Simulation summary

Compound, Symmetry, System, Method, Remark, Result
bare Co(0001), -, "ordered monolayer of the alkyne C8H6 (R-C≡CH → RCC* + ½ H2, R = phenyl), 3.81 molecules per nm², 2 per cell", optB88-vdW on rev-vdW-DF2 geometries, not checked against measurements; noisy by about 0.05 eV, work function of the uncoated surface 5.24 eV
gas-phase ligand metathesis Sn(N(CH3)2)4 + Si2H6 → SnH(N(CH3)2)3 + CH3N(CH3)SiH2SiH3, -, -, transition-state theory with Eckart tunneling on r2SCAN-D4//ωB97X-D3(BJ), not checked against measurements, "log10 of the rate constant in cm³ molecule⁻¹ s⁻¹ (100 °C, high-pressure limit) -19.1; log10 of the rate constant in cm³ molecule⁻¹ s⁻¹ (200 °C, high-pressure limit) -18.3; log10 of the rate constant in cm³ molecule⁻¹ s⁻¹ (300 °C, high-pressure limit) -17.7; log10 of the rate constant in cm³ molecule⁻¹ s⁻¹ (400 °C, high-pressure limit) -17.2"
S at the coincidence interface of Mo(110) with two sheets of graphene, -, "one solute atom per 1.12 nm², matched at 16:22 surface cells, rotated by 6.2°, graphene strained by -0.1% and -2.6%", r2SCAN+rVV10, "not checked against measurements; an idealized interface, with no sites tried inside the graphene", free-surface segregation energy from a substitutional site in bulk Mo (negative if bound) (solute on the Mo fracture surface) -4.65 eV
amorphous indium gallium zinc oxide with an atomic ratio of In:Ga:Zn = 5:1:3, -, "Zn atom (with a share of the trapped electrons; neighbours O at 1.95, 1.99 and 2.05 Å; nearest metal In at 2.54 Å; 4.71 Å from the defect) at interstitial H (charge -1; as a hydroxyl; nearest metals Zn at 2.3 Å, In at 2.6 Å, Ga at 2.8 Å, In at 2.9 Å and Zn at 3.0 Å)", r2SCAN, "such values missed their lab check; a learned potential made the glass; it may ionize in a larger cell; metals trap two of the electrons, and in HSE06 such forms are almost never as stable as charge +1", quadrupole coupling C_Q of ⁶⁷Zn 10.2 MHz; field-gradient asymmetry η 0.84
the reactant complex of the gas-phase ligand exchange Pt(CH3)2(cod) + Al(C2H5)3 → Pt(C2H5)(CH3)(cod) + Al(C2H5)2(CH3), -, "singlet; cod: 1,5-cyclooctadiene", r2SCAN-D4//ωB97X-D3(BJ), not checked against measurements, enthalpy at 298 K relative to the separated reactants -44.7 kJ/mol
reaction Ir(MeCp)(chd)* → Ir(chd)* + (MeCp)* on Ir(100), -, "chd: 1,3-cyclohexadiene", r2SCAN+rVV10//rev-vdW-DF2, "this method puts whole depositions too far uphill; an adsorbate's ring lies on the surface, and has nearly left its metal", reaction energy (each species adsorbed separately) -1.21 eV
the reaction SiH3Cl* → SiH2Cl* + H* on Si-terminated CoSi2(111) precovered with 2.7 Me-amd per nm², -, "1.49 nm² cell, Me-amd: N,N'-dimethylacetamidinate", harmonic transition-state theory on r2SCAN+rVV10//rev-vdW-DF2, the same calculation in rev-vdW-DF2 missed its lab check on clean surfaces' barriers; the layer has a lower arrangement that the search missed; any barrier to entering the layer is left out; DFT didn't follow the whole path, "log10 of the reaction probability per collision from the gas (300 °C, if the layer doesn't block it) -1.9"
SiH3(NiPr2)/GaAs(110) adsorption system with a bare substrate, -, "molecular adsorption, coverage 0.74 nm⁻²", RPBE-D3//r2SCAN+rVV10, the same calculation in r2SCAN+rVV10 missed its lab check, adsorption energy (negative if bound) -0.69 eV
amorphous indium gallium zinc oxide with an atomic ratio of In:Ga:Zn = 1:2:1, -, "In atom (neighbours O at 2.08, 2.16, 2.21, 2.25 and 2.33 Å; nearest metal Zn at 2.99 Å; 2.83 Å from the defect) at interstitial H (charge +1; as a hydroxyl; nearest metals Ga at 2.5 Å, Zn at 2.5 Å, Zn at 2.6 Å, In at 2.8 Å and Ga at 3.0 Å)", HSE06 ΔSCF on r2SCAN geometries, "not checked against measurements; a learned potential made the glass; without the cell's charged background, about 0.2 eV higher per unit of positive charge", core-level In 3d binding-energy shift (relative to its element's mean in the defect-free film) 1.04 eV
ZrSiO4, I41/amd, As_i, DD-RSH-CAM, a lower state may be missing; this method missed its lab check, highest stable charge 5 e
Nb2N, P-31m, "C trapped at a vacancy of Nb, C next to 5 Nb and 2 N, including the vacancy's formation, C taken from diamond, removed Nb referred to the pure element", r2SCAN, not checked against measurements; a site further from the vacancy may bind it more, solution energy (without zero-point energy) 2.40 eV
a bilayer of α-In2Se3-type Al2Te3 (fourfold side down) sliding from AbBcA BcCaB to AbBcA CaAbC stacking, -, "sites lettered from the bottom, anions in capitals", optB86b-vdW, "not checked against measurements; rough, as the gap is nearly or fully closed; sensitive to the choice of valence shells", interlayer binding energy (in AbBcA BcCaB stacking) 19.89 meV/Å²; peak interlayer shear stress (out of AbBcA BcCaB stacking) 351 MPa
As_2O≡Ga• near Al2O3 on cation-terminated In0.5Ga0.5As(001), -, "0.5 Å into the In0.5Ga0.5As from interface 1, the upper cation-terminated (001) face of In0.5Ga0.5As against Al2O3, total charge 0, reaction: Ga-H + H2O → Ga-OH + H2", RPBE + transition-state theory with a kT/h prefactor, one path at one site in one model; the products have a lower arrangement; not checked against measurements, log10 of the zero-point-corrected reverse rate per second (at 125 °C) -1.6; log10 of the zero-point-corrected reverse rate per second (at 400 °C) 4.5
Pd(111) with 1.0 Cl per nm² on its terrace, -, "etch step *Pd + *Cl → PdCl(g) (the Pd is an adatom, and takes Cl from the terrace), 1.05 nm² cell", transition-state theory on r2SCAN+rVV10, not checked against measurements; r2SCAN+rVV10's magnetism here may be an artefact; the products lie above the transition state; the saddle may be that of another motion, log10 of the rate constant of crossing the barrier in s⁻¹ (25 °C) 10.3; log10 of the rate constant of crossing the barrier in s⁻¹ (250 °C) 11.2; log10 of the rate constant of crossing the barrier in s⁻¹ (600 °C) 11.6
isolated Ge adatom on Ag(100), -, -, transition-state theory on RPBE with r2SCAN+rVV10's prefactor, "the same calculation in r2SCAN+rVV10 missed its lab check on barriers; the prefactor is assumed, and may be tenfold off", rate per path of exchange with a surface atom (25 °C) 350000 s⁻¹; rate per path of exchange with a surface atom (100 °C) 8.8e+06 s⁻¹; rate per path of exchange with a surface atom (250 °C) 3.4e+08 s⁻¹; rate per path of exchange with a surface atom (400 °C) 2.6e+09 s⁻¹
SiBrI3* → SiI3* + Br* on Si-terminated HfSi(210) (b < c < a), -, -, harmonic transition-state theory on RPBE//rev-vdW-DF2, an adsorbate has partly split; it probably has a faster way to split; a reactant or product has no intact minimum, "log10 of the backward rate constant in s⁻¹ (300 °C, per site at unit coverages) 3.4"